Task: estimate the r2SCAN result for the ZrBi–SiGe(110) interface.
Answer: interfacial energy 0.17 J m⁻²

Task: estimate the HSE06 with r2SCAN's spin-orbit shift result for a bilayer with ZnPS3 on top of ZrSSe.
Answer: computed band gap E_g of the bottom layer 1.376 eV and computed band gap E_g of the top layer 3.430 eV

Q: What does r2SCAN+rVV10 give for scandium trialuminide (110) (Pm-3m) on rhodium monotelluride (10-10) (P6_3/mmc)?
A: The interface separation energy is 2.11 J m⁻², the minimum interfacial distance is 2.66 Å and the work function difference (film minus the substrate) is -1.28 eV.

Task: estimate the r2SCAN result for the MoIr3–4H-SiC(0001) interface.
Answer: interfacial energy 0.71 J m⁻²